Calculated properties

We ran DFT (PBEsol) on Al3In4P3As4 (R3m, #160) (ε_biax = +0.5% in the (0001) plane) and found that its hole mass (harmonic mean over directions) is 0.142 m_e, its energy relative to the unstrained cell is 0.520 meV/atom and its mean in-plane stress, positive in tension is 0.693 GPa.